Calculated properties

We ran DFT (r2SCAN) on Ti$_{2}$V$_{3}$C$_{4}$ (C2/m) (at 4 gigapascals) (remark: without LO-TO splitting) and found that its highest Γ-point phonon frequency is 760 cm^-1.

We ran SG4 on MgHg3S2Te2 (Pm) (+1.6% biaxial strain in the (001) plane) and found that its average volume per atom is 29.5 A^3/atom.

When LaMnAsO6 (P312) (on the lattice of LaMnSbO6) is calculated with MS0, the net magnetic moment μ is 0.33 μ_B/atom.

We ran r²SCAN+rVV10 on GeS (P3m1) ((0001) in-plane biaxial strain of -1%) and found that its lattice parameter a is 3.431 Å, its lattice parameter c is 4.584 Å, its crystallographic density D$_{x}$ is 3.720 g/cm³, its avg. NN distance r$_{NN}$ is 2.402 Å, its shortest bond length from Ge to its first coordination sphere is 2.402 Å and its distance from Ge to its farthest first-shell neighbor is 2.402 Å. In experiments on unstrained GeS (amorphous), the density is 3.31 g/cm³ (red-brown form, specific gravity).